Relaxed structures from a DFT study of interstitial H near the interface of amorphous Al2O3 on bixbyite In2O3(001)

They can include metastable forms and reference structures, such as a clean host or a free molecule. Learned potentials proposed many of the starting structures, and made any amorphous part.

A periodic cell (Al44HIn48O138, charge -1), relaxed in r2SCAN:
231
Lattice="10.1571 0 0 0 10.1571 0 0 0 26.5713" pbc="T T T"
O 6.575 4.042 0.068
O 1.949 4.508 0.17
O 3.877 9.408 0.298
In 2.649 7.718 0.914
In 0.098 4.934 1.025
In 7.881 2.673 1.117
In 7.599 7.713 1.131
In 0.206 9.79 1.056
In 5.268 0.528 1.235
In 2.715 2.797 1.172
In 5.317 5.398 1.189
O 9.31 1.214 2.057
O 1.194 6.413 2.1
O 6.309 9.069 2.102
O 4.211 3.996 2.19
O 3.997 6.76 2.279
O 8.759 4.123 2.445
O 9.074 8.626 2.435
O 1.726 9.129 2.372
O 3.654 1.32 2.497
O 6.771 6.295 2.478
O 6.502 1.714 2.589
O 1.378 3.621 2.616
In 7.829 0.1 3.304
In 2.659 5.225 3.287
In 9.993 2.664 3.646
In 0.489 7.737 3.626
In 5.512 7.729 3.636
In 4.921 2.656 3.733
In 2.672 0.138 3.949
In 7.8 5.211 4.019
O 4.009 8.712 4.717
O 8.759 1.255 4.828
O 1.368 1.7 4.789
O 6.451 3.666 4.786
O 9.111 6.794 4.767
O 6.796 9.172 4.822
O 3.665 4.128 4.87
O 1.739 6.343 4.851
O 4.105 1.322 5.24
O 9.225 4.021 5.217
O 6.329 6.426 5.197
O 1.261 9.101 5.165
In 0.184 0.492 6.18
In 2.698 2.697 6.197
In 7.791 2.69 6.182
In 5.229 4.894 6.198
In 0.167 5.576 6.197
In 2.682 7.777 6.183
In 7.769 7.762 6.177
In 5.242 9.959 6.177
O 6.354 1.358 7.147
O 9.226 9.104 7.138
O 1.282 4.047 7.183
O 4.114 6.434 7.164
O 6.819 4.134 7.521
O 8.757 6.361 7.532
O 3.661 9.2 7.521
O 1.739 1.28 7.564
O 9.147 1.735 7.583
O 1.359 6.825 7.627
O 6.438 8.745 7.599
O 4.03 3.659 7.651
In 7.824 0.151 8.315
In 2.697 5.256 8.402
In 0.503 2.707 8.728
In 5.603 2.735 8.718
In 4.887 7.767 8.706
In 9.982 7.79 8.743
In 2.698 0.164 9.082
In 7.791 5.249 9.06
O 6.95 1.348 9.839
O 6.441 6.823 9.825
O 9.139 3.677 9.867
O 1.351 8.772 9.909
O 8.74 9.225 9.929
O 4.09 1.72 9.97
O 1.722 4.159 9.962
O 3.651 6.378 9.963
O 6.382 4.065 10.299
O 9.222 6.443 10.319
O 4.123 9.139 10.292
O 1.285 1.383 10.352
In 5.486 0.43 11.006
In 2.69 2.751 11.264
In 7.812 2.751 11.286
In 0.157 4.898 11.289
In 5.266 5.616 11.258
In 2.693 7.824 11.3
In 7.772 7.765 11.263
In 0.138 10.017 11.304
O 4.153 4.028 12.188
O 6.316 9.106 12.211
O 9.178 1.39 12.411
O 1.238 6.441 12.359
H 3.806 0.659 12.65
O 6.355 1.761 12.555
O 6.809 6.367 12.621
O 8.772 4.138 12.666
O 4.03 6.873 12.694
O 9.107 8.777 12.653
O 1.71 9.213 12.716
O 1.387 3.661 12.76
O 3.386 1.417 13.083
In 7.681 0.127 13.416
In 2.733 5.286 13.399
In 4.987 2.829 13.813
In 0.38 7.729 13.806
In 10.009 2.761 13.925
In 5.503 7.748 13.922
In 7.885 5.333 14.17
In 2.41 10.156 14.48
O 3.883 4.329 14.847
O 8.906 7.002 14.931
O 6.937 8.987 14.883
O 4.133 9.073 15.016
O 6.726 3.588 15.072
O 8.621 1.102 15.238
O 5.732 1.314 15.191
O 0.989 1.444 15.19
O 6.107 6.169 15.277
O 2.093 6.3 15.275
O 9.352 4.171 15.384
O 1.002 8.898 15.508
Al 7.216 2.009 15.793
Al 7.944 8.09 15.952
Al 4.737 0.196 16.077
Al 10.031 0.207 16.165
Al 5.977 4.733 16.236
Al 3.069 4.968 16.309
O 3.269 1.136 16.378
O 1.623 3.901 16.477
Al 1.671 7.318 16.704
Al 1.853 2.106 16.815
Al 0.059 4.779 16.776
O 9.052 9.066 16.978
O 4.617 4.075 17.169
O 0.141 6.501 17.281
O 7.433 4.872 17.377
O 6.987 7.617 17.351
O 5.624 9.975 17.519
O 0.542 1.098 17.607
O 7.291 2.089 17.555
O 3.002 6.226 17.62
O 1.397 8.545 18.024
Al 7.983 3.493 18.422
O 9.756 3.954 18.387
Al 7.421 6.302 18.388
Al 9.8 8.108 18.366
O 2.384 2.792 18.549
Al 5.83 8.42 18.477
Al 4.112 3.207 18.607
Al 6.5 0.854 18.711
O 4.148 8.21 18.947
O 5.905 6.482 19.235
Al 0.684 0.686 19.332
Al 3.764 6.4 19.315
Al 2.542 8.739 19.327
O 4.966 1.801 19.38
O 8.728 6.949 19.43
Al 1.053 3.569 19.489
O 6.786 9.409 19.579
O 6.868 3.907 19.701
O 4.17 4.565 19.716
O 9.694 9.486 19.662
O 2.385 0.263 19.8
O 7.668 1.438 20.025
O 2.169 7.229 20.137
O 0.237 2.163 20.235
O 1.781 4.704 20.622
Al 5.872 5.27 20.608
Al 8.173 9.849 20.677
Al 3.913 0.988 20.779
Al 6.471 2.555 20.916
O 4.356 6.336 21.202
Al 8.478 6.81 21.244
O 3.073 2.414 21.527
Al 3.601 4.201 21.489
Al 1.542 6.28 21.48
O 5.535 1.194 21.73
Al 9.289 2.273 21.668
O 7.236 5.696 21.677
O 5.413 3.912 21.779
O 7.82 8.386 21.797
O 3.713 9.469 21.76
O 9.975 6.151 21.949
O 9.109 0.534 22.046
O 7.761 2.978 22.076
Al 3.979 7.712 22.226
O 0.191 3.384 22.589
O 2.335 7.303 22.755
O 1.446 0.919 22.916
Al 1.876 2.793 22.913
O 2.758 4.478 23.039
Al 6.885 4.213 23.081
Al 2.897 10.127 23.18
Al 10.128 0.032 23.402
Al 9.915 4.968 23.377
Al 6.904 8.285 23.366
Al 5.697 1.162 23.48
O 5.186 7.753 23.521
O 0.079 8.521 23.911
O 6.871 10.009 23.988
O 4.068 0.895 24.097
O 6.139 2.715 24.139
O 8.388 4.664 24.123
O 6.083 5.389 24.126
O 7.927 7.339 24.409
O 0.856 5.824 24.485
Al 1.721 7.63 24.493
O 2.48 9.284 24.609
O 1.703 2.985 24.676
O 9.473 1.011 24.778
Al 4.829 6.345 24.902
Al 2.405 4.776 25.019
Al 7.454 5.749 25.266
O 3.123 6.754 25.329
Al 7.904 0.331 25.382
Al 9.421 7.739 25.375
O 4.195 4.579 25.511
Al 0.459 2.174 25.604
Al 5.322 3.218 25.616
Al 3.208 0.417 25.733
O 6.03 6.733 26.261
O 0.868 8.012 26.267
O 8.592 9.117 26.286
O 4.231 1.953 26.407
O 1.581 1.078 26.534
O 6.912 1.187 26.484
O 9.58 3.188 26.529
O 8.787 6.309 26.505

A periodic cell (Al44HIn48O138, charge +1), relaxed in r2SCAN:
231
Lattice="10.1571 0 0 0 10.1571 0 0 0 26.5713" pbc="T T T"
O 6.495 4.039 0.12
O 1.967 4.53 0.257
O 3.88 9.479 0.346
In 2.685 7.771 0.932
In 0.218 9.833 1.05
In 7.881 2.701 1.098
In 0.087 4.974 1.05
In 7.596 7.761 1.129
In 5.297 0.577 1.233
In 2.707 2.796 1.215
In 5.343 5.441 1.243
O 9.32 1.244 2.084
O 1.204 6.439 2.129
O 6.304 9.1 2.136
O 4.203 4.041 2.22
O 4.006 6.806 2.345
O 1.726 9.171 2.415
O 3.667 1.34 2.544
O 8.749 4.139 2.467
O 6.789 6.345 2.52
O 9.075 8.663 2.462
O 6.51 1.745 2.615
O 1.381 3.633 2.672
In 7.829 0.126 3.302
In 2.655 5.248 3.295
In 0.489 7.765 3.628
In 4.919 2.672 3.739
In 9.98 2.675 3.654
In 5.515 7.764 3.667
In 2.669 0.157 3.98
In 7.798 5.227 4.033
O 1.35 1.703 4.821
O 6.451 3.67 4.808
O 9.119 6.81 4.784
O 4.014 8.731 4.818
O 6.795 9.201 4.847
O 8.744 1.272 4.858
O 3.656 4.127 4.888
O 1.735 6.358 4.874
O 9.211 4.033 5.246
O 6.329 6.44 5.235
O 1.262 9.113 5.218
O 4.103 1.33 5.288
In 0.151 0.504 6.199
In 2.685 2.708 6.201
In 7.788 2.698 6.21
In 5.231 4.87 6.19
In 0.161 5.584 6.197
In 2.653 7.785 6.215
In 7.782 7.788 6.169
In 5.247 9.976 6.209
O 4.082 6.402 7.123
O 6.353 1.362 7.188
O 1.264 4.045 7.196
O 9.191 9.127 7.167
O 6.803 4.131 7.545
O 8.734 6.365 7.539
O 1.722 1.278 7.565
O 9.126 1.737 7.633
O 1.341 6.817 7.644
O 6.439 8.747 7.603
O 4.024 3.67 7.66
O 3.7 9.162 7.708
In 7.778 0.179 8.395
In 2.674 5.234 8.405
In 4.945 7.646 8.598
In 0.504 2.712 8.749
In 9.932 7.784 8.743
In 5.582 2.725 8.755
In 2.633 0.19 9.107
In 7.783 5.247 9.079
O 6.414 6.837 9.835
O 6.831 1.322 9.937
O 4.045 1.73 9.908
O 9.127 3.67 9.858
O 3.654 6.463 9.904
O 1.308 8.74 9.879
O 8.72 9.222 9.933
O 1.731 4.155 9.985
O 6.372 4.086 10.298
O 9.188 6.439 10.328
O 1.251 1.373 10.354
O 3.734 9.413 10.842
In 2.69 2.696 11.344
In 7.807 2.746 11.29
In 0.119 4.864 11.306
In 5.248 5.613 11.295
In 2.527 7.653 11.29
In 7.733 7.806 11.288
In 0.105 10.003 11.317
In 5.306 0.672 11.351
H 3.205 9.829 11.561
O 4.137 4.04 12.17
O 6.294 9.18 12.187
O 9.177 1.381 12.379
O 1.169 6.398 12.387
O 8.741 4.141 12.646
O 6.782 6.396 12.606
O 6.453 1.881 12.677
O 1.343 3.641 12.74
O 3.985 6.849 12.661
O 9.093 8.771 12.654
O 1.669 9.187 12.663
O 3.615 1.318 12.846
In 2.708 5.249 13.414
In 7.68 0.134 13.455
In 4.907 2.742 13.904
In 9.982 2.738 13.939
In 0.376 7.749 13.85
In 5.478 7.746 13.926
In 7.845 5.318 14.166
In 2.54 0.071 14.315
O 3.776 4.222 14.829
O 8.886 6.99 14.886
O 6.956 8.95 14.873
O 4.146 9.041 14.991
O 1.046 1.423 15.091
O 6.697 3.577 15.104
O 8.666 1.13 15.207
O 5.797 1.23 15.202
O 6.063 6.137 15.243
O 9.324 4.177 15.337
O 2.132 6.302 15.251
O 1.091 8.924 15.458
Al 7.238 2.006 15.799
Al 7.975 8.085 15.965
Al 4.771 0.128 16.095
Al 10.122 0.185 16.115
O 3.332 1.162 16.253
Al 6.028 4.752 16.285
Al 3.045 4.925 16.307
O 1.58 3.876 16.419
Al 1.909 2.098 16.741
Al 0.034 4.776 16.737
Al 1.674 7.296 16.695
O 9.117 9.07 16.934
O 4.622 4.098 17.128
O 0.105 6.509 17.201
O 7.468 4.876 17.4
O 7.042 7.591 17.36
O 0.624 1.085 17.544
O 7.292 2.061 17.559
O 5.572 9.889 17.584
O 2.846 6.121 17.651
O 1.457 8.508 18.031
O 9.759 3.936 18.33
Al 7.997 3.463 18.431
Al 7.586 6.319 18.415
Al 9.858 8.141 18.374
O 2.447 2.786 18.468
Al 4.17 3.204 18.574
Al 5.845 8.292 18.588
Al 6.505 0.809 18.721
O 4.132 8 18.984
Al 0.752 0.709 19.287
O 5.004 1.808 19.377
Al 1.093 3.593 19.37
Al 3.368 6.229 19.41
O 6.199 6.592 19.405
Al 2.59 8.72 19.366
O 8.897 6.955 19.456
O 6.813 9.403 19.604
O 9.736 9.539 19.617
O 6.921 3.912 19.725
O 4.283 4.569 19.666
O 2.453 0.274 19.769
O 7.713 1.449 20.031
O 0.302 2.196 20.181
O 1.882 4.87 20.286
O 2.098 7.321 20.303
Al 5.941 5.316 20.606
Al 8.23 9.838 20.666
Al 3.935 1.016 20.777
Al 6.494 2.568 20.921
O 4.289 6.271 21.22
Al 8.568 6.787 21.263
Al 3.689 4.247 21.434
O 3.105 2.481 21.517
Al 9.276 2.274 21.581
Al 1.66 6.171 21.649
O 5.543 1.224 21.734
O 7.309 5.681 21.741
O 5.45 3.947 21.796
O 7.899 8.374 21.803
O 3.742 9.5 21.773
O 9.169 0.542 22.021
O 10.052 6.12 22.01
O 7.767 2.955 22.104
Al 3.994 7.727 22.201
O 0.16 3.393 22.521
O 2.512 4.68 22.727
Al 1.839 2.857 22.826
O 1.494 0.974 22.941
O 2.403 7.358 22.866
Al 6.94 4.24 23.086
Al 2.938 0 23.202
Al 6.948 8.295 23.346
Al 0.009 0.077 23.398
Al 9.955 4.959 23.409
Al 5.738 1.189 23.479
O 5.223 7.745 23.496
O 0.114 8.572 23.954
O 6.907 10.023 23.981
O 4.115 0.925 24.123
O 6.173 2.733 24.165
O 8.433 4.669 24.176
O 6.124 5.395 24.172
O 7.952 7.374 24.44
Al 1.759 7.713 24.539
O 1.681 3.14 24.609
O 0.855 5.879 24.569
O 2.496 9.361 24.66
O 9.502 1.055 24.783
Al 4.837 6.375 24.888
Al 2.338 4.868 25.132
O 4.121 4.6 25.324
Al 7.492 5.792 25.265
Al 7.934 0.354 25.371
O 3.142 6.827 25.449
Al 9.453 7.772 25.391
Al 0.479 2.249 25.57
Al 5.281 3.283 25.572
Al 3.238 0.479 25.745
O 6.026 6.75 26.292
O 0.88 8.081 26.33
O 8.615 9.149 26.307
O 4.234 2.016 26.432
O 1.603 1.174 26.534
O 6.955 1.175 26.518
O 8.795 6.342 26.546
O 9.603 3.228 26.552

A periodic cell (Al44HIn48O138, charge +1), relaxed in r2SCAN:
231
Lattice="10.1571 0 0 0 10.1571 0 0 0 26.5713" pbc="T T T"
O 6.493 4.032 0.128
O 1.961 4.53 0.27
O 3.876 9.482 0.351
In 2.677 7.776 0.934
In 0.211 9.842 1.046
In 7.879 2.701 1.11
In 0.077 4.975 1.057
In 7.591 7.764 1.12
In 5.29 0.583 1.241
In 2.7 2.793 1.22
In 5.336 5.438 1.235
O 9.321 1.25 2.097
O 1.191 6.441 2.132
O 6.306 9.105 2.127
O 4.194 4.043 2.222
O 3.999 6.8 2.326
O 1.712 9.18 2.412
O 3.654 1.346 2.55
O 8.747 4.142 2.477
O 6.783 6.347 2.51
O 9.066 8.668 2.453
O 6.501 1.748 2.626
O 1.381 3.621 2.694
In 7.825 0.127 3.304
In 2.65 5.253 3.293
In 0.474 7.779 3.623
In 5.509 7.768 3.645
In 4.905 2.688 3.745
In 9.976 2.682 3.679
In 2.65 0.166 3.983
In 7.783 5.236 4.034
O 3.998 8.736 4.747
O 6.428 3.693 4.81
O 9.094 6.833 4.784
O 6.787 9.201 4.846
O 8.738 1.272 4.862
O 1.338 1.711 4.893
O 3.651 4.154 4.903
O 1.727 6.378 4.861
O 6.311 6.45 5.225
O 1.238 9.125 5.217
O 4.084 1.345 5.285
O 9.193 4.043 5.258
In 0.13 0.494 6.226
In 2.7 2.715 6.222
In 7.746 2.697 6.189
In 5.215 4.913 6.219
In 0.143 5.628 6.172
In 2.666 7.785 6.192
In 7.739 7.787 6.194
In 5.227 9.967 6.181
O 1.278 4.1 7.134
O 6.324 1.363 7.17
O 4.096 6.455 7.19
O 9.164 9.129 7.188
O 6.792 4.129 7.545
O 8.722 6.364 7.542
O 3.631 9.218 7.524
O 9.081 1.74 7.622
O 1.332 6.828 7.638
O 6.393 8.751 7.616
O 1.655 1.339 7.732
O 4.016 3.676 7.67
In 7.722 0.162 8.395
In 2.685 5.263 8.405
In 0.414 2.854 8.609
In 4.853 7.794 8.741
In 9.933 7.774 8.747
In 5.58 2.711 8.758
In 2.717 0.149 9.092
In 7.75 5.255 9.08
O 6.399 6.831 9.831
O 6.788 1.281 9.94
O 4.031 1.754 9.915
O 9.113 3.652 9.868
O 1.687 4.057 9.926
O 1.289 8.782 9.88
O 8.67 9.181 9.934
O 3.606 6.372 9.965
O 6.368 4.072 10.297
O 9.182 6.42 10.326
O 4.079 9.149 10.317
O 1.569 1.123 10.839
In 5.196 0.536 11.337
In 7.763 2.707 11.289
In 2.807 2.841 11.326
In 0.128 4.876 11.314
In 5.259 5.634 11.282
In 2.659 7.816 11.3
In 7.695 7.767 11.301
In 10.146 9.875 11.337
H 2.06 0.642 11.545
O 4.204 4.085 12.218
O 6.27 9.13 12.241
O 9.159 1.337 12.345
O 1.225 6.437 12.333
O 6.408 1.818 12.647
O 8.751 4.097 12.639
O 6.796 6.349 12.619
O 1.375 3.678 12.72
O 4.021 6.893 12.679
O 9.053 8.704 12.696
O 1.672 9.19 12.666
O 3.624 1.309 12.835
In 2.734 5.303 13.411
In 7.636 0.131 13.468
In 4.92 2.72 13.913
In 10.009 2.719 13.905
In 0.405 7.706 13.852
In 5.504 7.734 13.959
In 7.862 5.289 14.168
In 2.564 0.058 14.313
O 3.776 4.22 14.82
O 8.909 6.957 14.897
O 6.974 8.936 14.903
O 4.157 9.032 15.013
O 1.066 1.418 15.076
O 6.708 3.562 15.104
O 8.686 1.121 15.192
O 5.828 1.211 15.206
O 2.125 6.305 15.243
O 9.342 4.146 15.328
O 6.082 6.122 15.257
O 1.103 8.915 15.449
Al 7.266 1.997 15.802
Al 8.005 8.063 15.972
Al 4.787 0.123 16.104
Al 10.137 0.174 16.102
O 3.355 1.171 16.245
Al 6.042 4.737 16.291
Al 3.056 4.913 16.302
O 1.591 3.871 16.421
Al 1.923 2.094 16.733
Al 0.041 4.765 16.73
Al 1.684 7.292 16.697
O 9.139 9.06 16.934
O 4.632 4.082 17.123
O 0.119 6.497 17.205
O 7.485 4.863 17.402
O 7.066 7.583 17.369
O 0.64 1.076 17.532
O 7.31 2.05 17.561
O 2.862 6.118 17.639
O 5.582 9.882 17.594
O 1.471 8.502 18.031
O 9.77 3.926 18.326
Al 8.011 3.451 18.437
Al 7.604 6.307 18.42
Al 9.872 8.135 18.378
O 2.458 2.776 18.466
Al 4.18 3.194 18.572
Al 5.862 8.283 18.592
Al 6.518 0.802 18.725
O 4.147 7.989 18.985
Al 0.766 0.704 19.277
O 5.018 1.804 19.379
Al 1.104 3.586 19.364
Al 3.373 6.219 19.406
O 6.215 6.585 19.409
Al 2.607 8.714 19.365
O 8.913 6.948 19.461
O 6.829 9.397 19.608
O 9.75 9.535 19.616
O 6.934 3.908 19.727
O 4.294 4.562 19.663
O 2.467 0.269 19.764
O 7.727 1.447 20.033
O 0.313 2.189 20.176
O 1.89 4.871 20.27
O 2.111 7.318 20.302
Al 5.951 5.311 20.609
Al 8.245 9.832 20.667
Al 3.944 1.012 20.776
Al 6.503 2.563 20.922
O 4.299 6.263 21.22
Al 8.578 6.782 21.267
Al 3.7 4.242 21.43
O 3.112 2.477 21.515
Al 9.282 2.269 21.574
Al 1.669 6.165 21.645
O 5.55 1.22 21.734
O 7.318 5.675 21.745
O 5.459 3.941 21.796
O 7.91 8.37 21.805
O 3.748 9.497 21.773
O 9.18 0.538 22.02
O 10.062 6.115 22.011
O 7.774 2.947 22.108
Al 4 7.722 22.197
O 0.165 3.391 22.515
O 2.515 4.678 22.713
Al 1.845 2.859 22.825
O 1.502 0.977 22.948
O 2.409 7.354 22.863
Al 6.948 4.234 23.088
Al 2.944 10.156 23.202
Al 6.953 8.295 23.344
Al 0.015 0.079 23.401
Al 9.964 4.955 23.41
Al 5.741 1.188 23.479
O 5.229 7.741 23.494
O 0.12 8.574 23.953
O 6.91 10.023 23.982
O 4.118 0.926 24.124
O 6.178 2.729 24.169
O 8.44 4.667 24.176
O 6.128 5.388 24.173
O 7.958 7.373 24.437
Al 1.764 7.71 24.535
O 1.678 3.153 24.609
O 0.859 5.88 24.57
O 2.504 9.356 24.659
O 9.502 1.059 24.782
Al 4.841 6.372 24.885
Al 2.339 4.876 25.149
O 4.122 4.598 25.332
Al 7.497 5.794 25.26
Al 7.934 0.36 25.372
O 3.143 6.82 25.447
Al 9.458 7.773 25.389
Al 0.478 2.257 25.569
Al 5.283 3.279 25.576
Al 3.239 0.479 25.746
O 6.029 6.749 26.287
O 0.882 8.083 26.329
O 8.617 9.152 26.302
O 4.232 2.015 26.436
O 1.601 1.177 26.529
O 6.957 1.175 26.525
O 8.796 6.343 26.544
O 9.601 3.228 26.558

A periodic cell (Al44HIn48O138, charge +1), relaxed in r2SCAN:
231
Lattice="10.1571 0 0 0 10.1571 0 0 0 26.5713" pbc="T T T"
O 6.508 4.05 0.111
O 1.975 4.535 0.266
O 3.891 9.486 0.341
In 2.689 7.782 0.939
In 7.888 2.709 1.104
In 0.094 4.978 1.065
In 7.607 7.769 1.13
In 0.222 9.843 1.051
In 5.302 0.588 1.238
In 2.716 2.802 1.223
In 5.353 5.446 1.245
O 9.325 1.254 2.082
O 1.207 6.451 2.132
O 6.318 9.112 2.127
O 4.212 4.047 2.221
O 4.014 6.807 2.329
O 1.729 9.182 2.401
O 3.674 1.353 2.537
O 8.751 4.149 2.47
O 6.799 6.354 2.515
O 9.081 8.673 2.458
O 6.516 1.757 2.616
O 1.384 3.646 2.674
In 7.836 0.136 3.306
In 2.663 5.261 3.298
In 0.488 7.777 3.633
In 4.926 2.692 3.748
In 9.985 2.688 3.662
In 5.526 7.776 3.653
In 2.671 0.171 3.972
In 7.801 5.241 4.041
O 4.014 8.743 4.749
O 1.356 1.718 4.822
O 6.449 3.698 4.816
O 9.114 6.827 4.793
O 6.801 9.209 4.848
O 8.751 1.283 4.856
O 3.663 4.158 4.897
O 1.739 6.371 4.873
O 9.215 4.047 5.248
O 6.327 6.457 5.228
O 1.258 9.126 5.197
O 4.105 1.353 5.272
In 0.162 0.51 6.198
In 2.69 2.724 6.203
In 7.785 2.711 6.202
In 5.226 4.919 6.215
In 0.164 5.605 6.2
In 2.679 7.798 6.193
In 7.763 7.794 6.192
In 5.237 9.98 6.188
O 6.348 1.375 7.169
O 1.271 4.068 7.191
O 4.108 6.46 7.185
O 9.2 9.133 7.168
O 6.807 4.142 7.544
O 8.742 6.379 7.549
O 3.65 9.217 7.539
O 1.719 1.301 7.576
O 9.12 1.744 7.623
O 1.347 6.845 7.641
O 6.42 8.766 7.62
O 4.025 3.686 7.662
In 7.775 0.176 8.368
In 2.688 5.273 8.396
In 0.492 2.724 8.73
In 5.587 2.728 8.733
In 4.872 7.8 8.731
In 9.957 7.801 8.748
In 2.677 0.173 9.079
In 7.774 5.263 9.072
O 6.42 6.837 9.832
O 6.834 1.308 9.915
O 4.04 1.744 9.898
O 9.119 3.678 9.863
O 1.33 8.773 9.91
O 8.726 9.232 9.932
O 1.703 4.178 9.953
O 3.64 6.382 9.964
O 6.367 4.075 10.297
O 9.198 6.452 10.328
O 4.087 9.158 10.312
O 1.265 1.388 10.352
In 5.284 0.516 11.21
In 2.692 2.77 11.236
In 7.782 2.734 11.274
In 0.128 4.897 11.292
In 5.254 5.614 11.267
In 2.684 7.814 11.294
In 7.74 7.796 11.266
In 0.114 10.023 11.293
O 4.162 3.997 12.188
O 6.302 9.138 12.22
H 2.9 0.434 12.336
O 9.151 1.381 12.384
O 1.228 6.453 12.354
O 6.363 1.813 12.613
O 8.747 4.127 12.637
O 6.801 6.375 12.604
O 9.119 8.781 12.638
O 3.505 1.141 12.673
O 1.362 3.653 12.713
O 4.022 6.852 12.685
O 1.752 9.271 12.674
In 7.671 0.124 13.434
In 2.715 5.267 13.393
In 0.37 7.729 13.807
In 10.002 2.739 13.908
In 4.998 2.817 13.869
In 5.517 7.729 13.927
In 7.865 5.314 14.154
In 2.486 10.116 14.505
O 3.731 4.155 14.807
O 8.883 6.997 14.876
O 6.956 8.967 14.897
O 4.171 9.009 15.021
O 1.024 1.408 15.109
O 6.717 3.572 15.1
O 8.644 1.11 15.214
O 5.755 1.261 15.191
O 6.063 6.107 15.239
O 9.334 4.162 15.322
O 2.154 6.282 15.259
O 1.019 8.881 15.466
Al 7.226 1.99 15.801
Al 7.978 8.08 15.972
Al 4.794 0.114 16.101
Al 10.065 0.191 16.135
O 3.304 1.091 16.283
Al 6.055 4.745 16.304
Al 3.046 4.894 16.297
O 1.575 3.852 16.422
Al 0.023 4.742 16.74
Al 1.661 7.233 16.719
Al 1.897 2.082 16.76
O 9.096 9.066 16.966
O 4.632 4.077 17.111
O 0.086 6.474 17.199
O 7.491 4.855 17.408
O 7.042 7.562 17.355
O 0.609 1.071 17.559
O 7.284 2.052 17.556
O 5.6 9.879 17.58
O 2.835 6.077 17.658
O 1.456 8.476 18.025
O 9.763 3.905 18.333
Al 8.003 3.434 18.449
Al 7.605 6.304 18.421
Al 9.857 8.141 18.392
O 2.456 2.772 18.467
Al 4.179 3.195 18.573
Al 5.855 8.273 18.592
Al 6.509 0.798 18.729
O 4.137 7.98 18.963
Al 0.757 0.702 19.305
O 5.005 1.792 19.369
Al 1.103 3.584 19.373
Al 3.353 6.204 19.416
O 6.215 6.583 19.408
Al 2.6 8.706 19.356
O 8.908 6.951 19.463
O 6.819 9.392 19.61
O 9.745 9.531 19.631
O 6.921 3.906 19.725
O 4.292 4.557 19.665
O 2.46 0.26 19.76
O 7.72 1.449 20.019
O 0.316 2.192 20.194
O 1.887 4.877 20.265
O 2.107 7.319 20.307
Al 5.95 5.315 20.613
Al 8.235 9.834 20.676
Al 3.945 1.008 20.778
Al 6.508 2.566 20.928
O 4.299 6.266 21.216
Al 8.579 6.785 21.275
Al 3.708 4.237 21.436
O 3.115 2.476 21.512
Al 9.296 2.275 21.599
O 5.557 1.222 21.731
O 7.321 5.674 21.741
Al 1.671 6.167 21.656
O 5.462 3.942 21.798
O 7.907 8.372 21.808
O 3.75 9.499 21.769
O 9.175 0.542 22.024
O 10.063 6.115 22.013
O 7.781 2.954 22.104
Al 4.003 7.723 22.201
O 0.173 3.397 22.527
O 2.519 4.679 22.706
Al 1.853 2.859 22.831
O 1.502 0.976 22.937
O 2.413 7.358 22.867
Al 6.953 4.238 23.094
Al 2.945 0 23.201
Al 0.019 0.078 23.404
Al 9.966 4.96 23.419
Al 6.956 8.297 23.354
Al 5.746 1.189 23.48
O 5.232 7.747 23.493
O 0.122 8.573 23.95
O 6.916 10.027 23.982
O 4.12 0.93 24.116
O 6.182 2.735 24.161
O 8.442 4.668 24.179
O 6.134 5.398 24.168
O 7.963 7.372 24.439
Al 1.768 7.715 24.544
O 1.693 3.149 24.61
O 0.87 5.878 24.567
O 2.504 9.364 24.659
O 9.511 1.064 24.781
Al 4.846 6.373 24.89
Al 2.349 4.879 25.15
O 4.13 4.601 25.317
Al 7.497 5.791 25.273
Al 7.942 0.365 25.373
O 3.151 6.825 25.447
Al 9.46 7.776 25.393
Al 0.489 2.259 25.573
Al 5.291 3.285 25.573
Al 3.245 0.486 25.747
O 6.035 6.752 26.287
O 0.89 8.082 26.322
O 8.624 9.157 26.302
O 4.241 2.022 26.427
O 1.611 1.18 26.53
O 6.96 1.189 26.514
O 8.805 6.347 26.546
O 9.611 3.239 26.552
